First-principles data

r²SCAN gives interstitial Si in TiSi2 (space group Cmcm) (remark: not checked against measurements) a pressure derivative of the migration enthalpy, ∂Hm/∂p, for hops along b of 3.3 Å3, a Vineyard attempt frequency along b of 15 THz and a modulus of the imaginary phonon frequency at the saddle-point configuration, jump along [010] of 4.1 THz.